Computed values

r2SCAN+rVV10 predicts that the reaction O-H* + HfCp2Cl2 → O-Hf(C5H5)2Cl* + HCl (HfCp2Cl2 = dichlorobis(cyclopentadienyl)hafnium) on amorphous SiO₂ surface bearing 4.1 OH groups per nm² (A = 1.45 nm² per cell) (remark: this method missed its lab check on barriers; a lower path may exist; one patch of a glass that a learned potential made; the adsorbed and transition states count from slightly different forms of the surface; the slab has a lower form) has an Ea from the adsorbed state of 0.87 eV.
HSE06-D3(BJ)//r2SCAN+rVV10 gives the reaction AsH2C(CH3)3(g) → AsHC(CH3)3* + H* (dissociative adsorption) at the two atoms of one dimer (bare Si and bare Si) on otherwise hydrogen-covered silicon (001)-(2×1) surface (A = 2.36 nm² per surface cell) (remark: r2SCAN+rVV10 missed its lab check on barriers) an activation barrier from the adsorbed state of 0.49 eV, a ΔETS with reactants at infinite separation as reference of -1.02 eV and an energy barrier of the reverse step of 1.86 eV.